Computed values

At the r²SCAN level, ScZnSn (space group P63/mmc) shows an electric field gradient Vzz at Zn of 0.98 ×10²¹ V/m², a Zn-site field-gradient asymmetry parameter of 0.00, a Zn quadrupolar coupling magnitude of 2.88 MHz, a maximum zinc nuclear quadrupole resonance (NQR) frequency of 0.864 MHz, an electric field gradient Vzz at Sn of -0.05 ×10²¹ V/m² and a Sn-site field-gradient asymmetry parameter of 0.00. According to r²SCAN, Fe4Ge6Zr (space group I-42m, No. 121) has a worst-axis resistivity scaling figure of merit ρ0 × λ of 783 ×10⁻¹⁶ Ω m².